m-HfO₂, tantalum at the hafnium position (Ta_Hf) by r²SCAN with HSE06 band edges => number of singly occupied orbitals in the +1 charge state 0.00, number of singly occupied orbitals in the 0 charge state 1, number of singly occupied orbitals in the -1 charge state 2, number of singly occupied orbitals in the -2 charge state 1
ScGa₇N₈ (scandium gallium nitride) (Cm), carbon at the nitrogen position (C_N), site 2a at 0.69 0 0.0 by r²SCAN with HSE06 band edges (remark: further charges may be stable) => number of singly occupied orbitals in the +3 charge state 0.00, number of singly occupied orbitals in the +1 charge state 2, number of singly occupied orbitals in the 0 charge state 1, number of singly occupied orbitals in the -1 charge state 0.00
BaSnF4 (P4/nmm), (001) surface, ending in Sn over 2 F by r²SCAN+rVV10 => work of cleavage 20.4 meV Å⁻², mean of the two principal surface stresses (tension positive) 0.0 N/m
AlN (aluminum nitride), complex of an aluminum vacancy defect and carbon at the nitrogen position (Vac_Al–C_N) by HSE06 hybrid DFT (remark: C_N–v_Al(+2) can rearrange into a lower defect; C_N–v_Al(+2) may not be converged; C_N–v_Al can rearrange into a lower defect) => (+2/−2) transition level above the valence band 2.64 eV, (+2/−2) transition level below the conduction band 2.96 eV
anatase TiO2 (I41/amd), Al on Ti's site next to N on O's site by r2SCAN meta-GGA (remark: the host may rearrange around Al_Ti–N_O(0)) => metastable (+1/0) donor level above the valence band 2.27 eV, metastable (0/−1) acceptor level above the valence band 1.15 eV
Mg₂K₂AsP (P4mm), carbon at the arsenic position (C_As) by r²SCAN+rVV10 with HSE06 band edges => spectral width of the emission at T = 300 K (h⁺ capture, initial q = -1) 0.33 eV
CsSbClF₃(100) slab (I4̄2m), terminated by 2 F over Sb₂Cl, a half layer of F, a half layer of F and Cs₄Cl₂, from the bulk band edges by HSE06 hybrid DFT => electron affinity (EA) 3.3 eV
podlesnoite (BaCa₂C₂O₆F₂), antisite oxygen on the fluorine sublattice (O_F), in the growth that favours it most by r²SCAN with HSE06 band edges (remark: further charges may be stable) => formation energy (charge 0, Fermi level at VBM) 1.60 eV, formation energy (charge -1, Fermi level at VBM) 3.96 eV
NaGaCl₄ (sodium gallium chloride) (P2₁2₁2₁), sodium vacancy hopping, ion charge: 1, path: the easiest by r²SCAN+rVV10 on a learned potential's paths => migration energy barrier 0.60 eV
Al₀.₇₅Fe₀.₂₅F₃ (R3̄c), random mixed crystal by r²SCAN+U => mean magnitude of m_s(Fe) inside atomic spheres 4.09 μB
GeSe₂O₆ (P2₁/c) by r2SCAN meta-GGA => E_f -1.1 eV per atom
MgSn₂O₅ (magnesium tin oxide) (Cmcm), self-trapped hole polaron by r2SCAN meta-GGA => stabilisation energy of the self-trapped state 0.78 eV, energy level above the valence band maximum 2.09 eV, structural distortion energy ΔE_dist 1.31 eV